| formula | space group | method | ρλ product along the least favorable axis [×10⁻¹⁶ Ω m²] |
|---|---|---|---|
| Ca4MgAu5 | No. 123 | DFT-r2SCAN | 10.8 |